Calculated properties

1. CoMg2La (Cmcm, orthorhombic): DFT (r2SCAN) Curie-Weiss temperature θCW 269 K
2. FeCs3O3 (P21/c, monoclinic): DFT (r2SCAN) Curie-Weiss temperature θCW -233 K
3. Pd4Ni3SrO12 (Im-3, cubic): DFT (r2SCAN) Curie-Weiss temperature θCW 5.4 K
4. Ru4CrTa5 (P4/mmm, tetragonal): DFT (r2SCAN) Curie-Weiss temperature θCW 64 K
5. Al4CuCo3 (P4/mmm, tetragonal): DFT (r2SCAN) Curie-Weiss temperature θCW -22 K
6. ZrMnSb (Pnma): DFT (r2SCAN) Curie-Weiss temperature θCW -116 K
7. Zr6NiCl15 (Im-3m, cubic): DFT (r2SCAN) Curie-Weiss temperature θCW 48 K
8. AlMn3Ti2 (P63/mmc, hexagonal): DFT (r2SCAN) (remark: The state that began with all its spins parallel has lost its moments, and lies 181 meV per spin above this order in r2SCAN, which is far more than parallel spins do in the model. So its spins don't follow the model, and none of these values can be relied on) Curie-Weiss temperature θCW 1820 K
9. MnPS (Pmn21, orthorhombic): DFT (r2SCAN) (remark: With all its spins parallel, the crystal lies 3.5 meV per spin above this order in r2SCAN, which is far less than in the model. So its spins don't follow the model, and none of these values can be relied on) Curie-Weiss temperature θCW 170 K
10. BiAuEuSr (F-43m, cubic): r2SCAN+U Curie-Weiss temperature θCW -5.6 K
11. NiPdPtIn (F-43m): DFT (r2SCAN) Curie-Weiss temperature θCW 22 K
12. Pd2CoSc5 (Pbam, orthorhombic): DFT (r2SCAN) Curie-Weiss temperature θCW 80 K
13. Rh2CoTa (P4/mmm, tetragonal): DFT (r2SCAN) Curie-Weiss temperature θCW 412 K
14. V2LaCaO6 (Pm, monoclinic): DFT (r2SCAN) Curie-Weiss temperature θCW -27 K
15. GaPtTi (P63/mmc, hexagonal): DFT (r2SCAN) Curie-Weiss temperature θCW -6.5 K
16. Eu2Si (Pnma, orthorhombic): r2SCAN+U Curie-Weiss temperature θCW -34 K
17. TiNi3S4 (P-43m, cubic): DFT (r2SCAN) (remark: With all its spins parallel, the crystal lies 19 meV per spin above this order in r2SCAN, which is far more than in the model. So its spins don't follow the model, and none of these values can be relied on) Curie-Weiss temperature θCW 146 K
18. Mn3LiCl8 (C2/m, monoclinic): DFT (r2SCAN) Curie-Weiss temperature θCW 29 K
19. Ga2Ni3V (P4/mmm, tetragonal): DFT (r2SCAN) Curie-Weiss temperature θCW 166 K
20. MoV3Cs2F12 (R-3m, rhombohedral): DFT (r2SCAN) Curie-Weiss temperature θCW 114 K
21. KReOBr4 (C2/m): DFT (r2SCAN) Curie-Weiss temperature θCW 165 K
22. FeLiF3 (P21/m, monoclinic): r2SCAN+U Curie-Weiss temperature θCW 4.0 K, spin-wave velocity along the fastest direction 0.31 km s⁻¹, spin-wave velocity along the slowest direction 0.06 km s⁻¹
23. NbVGa (Imma): DFT (r2SCAN) (remark: The state that began with all its spins parallel has lost its moments, and lies 8.0 meV per spin above this order in r2SCAN, which is far less than parallel spins do in the model. So its spins don't follow the model, and none of these values can be relied on) Curie-Weiss temperature θCW -377 K
24. FeNiLa2O6 (C2/m, monoclinic): DFT (r2SCAN) Curie-Weiss temperature θCW 2.2 K